Simulation summary

Compound	Symmetry	Theory	Energy of mixing from NaTaO3 and NaNbO3 in the Pm-3m structure [meV/atom]
Na2TaNbO6	P4/mmm	SevenNet-0 (machine-learned potential)	0.888